Computed values

Formula; Space group; System; Method; Remark; Result; experiment
orthorhombic TaCs₃O₄; Pmmn; no spin; r2SCAN meta-GGA; -; formation enthalpy -2.43 eV atom⁻¹; -
Zr6C2N; C2/m; -; r2SCAN meta-GGA; -; formation enthalpy -0.92 eV atom⁻¹; -
orthorhombic BiAlCdTe; Pca2₁; -; r2SCANh; -; calculated bandgap 1.07 eV; -
rhombohedral In₄CdSb₄Se; R3m; -; r2SCAN+rVV10; -; cell volume per atom 33.5 Å³/atom; -
trigonal Mg₅BaAs₄; P3̄m1; -; r2SCAN meta-GGA; -; formation enthalpy -0.95 eV atom⁻¹; -
tetragonal Ti₄N₅; I4/m; -; linear response in r2SCAN; -; electron-phonon coupling parameter λel-ph 1.01; -
triclinic PtNi₇Si₈; P1̄; -; r2SCAN meta-GGA; -; "shear modulus G 88 GPa; E 227 GPa"; -
sodalite-type C4A3(211) surface; -; -; r2SCAN+U; -; specific surface energy 1.45 J/m²; -
hexagonal Zr₃AlN₂; P6₃/mmc; -; r2SCAN with the coupling to phonons; -; Sommerfeld coefficient γ (r2SCAN, SOC-corrected where applicable) 7.82 mJ/(mol K²); -
tetragonal BiBa₂H; P4/nmm; temperature: 300, mass of: H, mass: 35.0; Boltzmann equation in r2SCAN, with H's mass set to 35; -; "Tr(κph)/3 at room temperature from the phonon Boltzmann equation at the r2SCAN level, with one atomic species assigned a different mass 1.61 W m-1 K-1; phonon thermal conductivity κph in the highest-κ direction at room temperature, from the Boltzmann equation with r2SCAN and a modified mass for one element 1.79 W m-1 K-1; lowest directional κL at room temperature (r2SCAN, phonon BTE, mass of one element altered) 1.25 W m-1 K-1; κ_lat anisotropy ratio (max/min) at room temperature from the r2SCAN phonon BTE with mass substitution on a single element 1.43; isotopically pure average lattice thermal conductivity at room temperature (r2SCAN, BTE, one element's mass changed) 1.61 W m-1 K-1; average phonon linewidth-to-frequency ratio at room temperature from the r2SCAN Boltzmann transport equation with the mass of one element modified 1.73 %"; -
orthorhombic Ga₅Rh₃Y₂; Ibam; -; r2SCAN meta-GGA; -; "crystal density 7.86 g/cm³; ΔE vs. competing phases -37 meV/atom; atomisation energy per atom 4.75 eV atom⁻¹; Fermi-level density of states 0.37 per eV per atom"; -
Y6CoBi2; Imm2; -; r2SCAN+rVV10; -; bulk modulus B0 59 GPa; -
rhombohedral ZrHf₄N₅; R3m; -; r2SCAN meta-GGA; -; "shear modulus G 178 GPa; E 438 GPa"; -
tetragonal Ga₄Co₃Mn; P4/mmm; -; Meep, on r2SCAN; -; "dense L/S contrast of the mask 95.1 %; best focus (BF) difference between two pitches on the photomask 5.3 nm"; -
rhombohedral CrGaO₃; R3̄; -; r2SCAN+U; -; "shear modulus G 108 GPa; E 280 GPa"; -
trigonal Cu₂YLiP₂; P3̄m1; -; r2SCAN meta-GGA; -; "crystal density 5.27 g/cm³; ΔE vs. competing phases -29 meV/atom; atomisation energy per atom 4.29 eV atom⁻¹; Fermi-level density of states 0.05 per eV per atom"; -
eulytite-type BGO(110) surface; -; -; r2SCAN meta-GGA; -; valence band maximum below the vacuum level 6.61 eV; -
YRhSi; Pnma; -; r2SCAN, with independent particles; -; "248 nm k value of the film 1.79; thin-film refractive index (n) at λ = 248 nm 2.10"; -
rhombohedral Ru₃U₂P; R3̄m; -; r2SCAN meta-GGA; -; net magnetic moment μ 0.35 Bohr magnetons per atom; -
monoclinic Ti₃Sc₂Ge₄(302̄) surface; P2₁/c; -; r2SCAN meta-GGA; -; electron work function 3.85 eV; -
stoiberite (V₂Cu₅O₁₀); -; -; r2SCAN+U; -; min. optical phonon freq. (Γ point) 35 cm-1; -
tetragonal InZnTi₂(111) surface; P4/mmm; -; DFT (PBEsol); -; specific surface energy 1.65 J/m²; -
cubic Sc₃SbTe₃; I4₁32; -; r2SCAN meta-GGA; -; "crystal density 5.23 g/cm³; ΔE vs. competing phases 7 meV/atom; atomisation energy per atom 4.41 eV atom⁻¹"; -
tetragonal Ga₂Zn₂Pr; I4/mmm; -; r2SCAN meta-GGA; -; formation enthalpy -0.57 eV atom⁻¹; -
rhombohedral Al₃Fe₁₄Dy₂; R3m; double counting: fixed, bands: r2scan, kelvin: 600, wavelength: 5000; r2SCAN+DMFT at 600 K with a fixed double counting; 4f levels left out; "paramagnetic gap from the DMFT optics calculation 0.0 eV; R(5000 nm) from DMFT 82 %; absorption coefficient at a wavelength of 5000 nm from dynamical mean-field theory 25.9 per μm; ratio of DMFT to DFT optical spectral weight up to 0.5 eV 93 %; solar-weighted absorptance of a smooth, flat surface from dynamical mean-field theory 34.9 %; DMFT-calculated visible light transmission (VLT) through a 10 nm metal layer 21 %"; -
cubic zinc(II) oxide; F4̄3m; -; Boltzmann equation in r2SCAN; -; "r2SCAN BTE coherent share of κ_lat at room temperature 0.50 %; lattice thermal conductivity anisotropy ratio κ_max/κ_min at room temperature (BTE, r2SCAN) 1.00; smallest principal value of the lattice thermal conductivity tensor at room temperature calculated with the r²SCAN functional 53.0 W m-1 K-1; average relative linewidth ⟨Γ/ω⟩ at room temperature from the r2SCAN phonon Boltzmann equation 0.72 %; BTE-calculated mean phonon thermal conductivity κph at room temperature using the r²SCAN functional 52.96 W m-1 K-1"; ZnO (P63mc): thermal conductivity 0.6 W/(cm K)
hexagonal Fe₁₂Sc₂P₇; P6̄; no spin; r2SCAN meta-GGA; -; cell volume per atom 11.2 Å³/atom; -
CsCl-type TcTi(210) surface; -; -; r2SCAN meta-GGA; -; specific surface energy 2.82 J/m²; -
Ag2CuSbTe4; I-42m; -; r2SCAN meta-GGA; -; bulk modulus B0 46 GPa; -
monoclinic Rh₂Th₅(110) surface; C2/c; -; r2SCAN meta-GGA; -; specific surface energy 1.29 J/m²; -
monoclinic Dy₃SbO₃; C2/m; -; r2SCAN+rVV10; -; formation enthalpy -3.20 eV atom⁻¹; -
Sc5Al3; C2/m; (201) surface; r2SCAN meta-GGA; -; specific surface energy 1.42 J/m²; -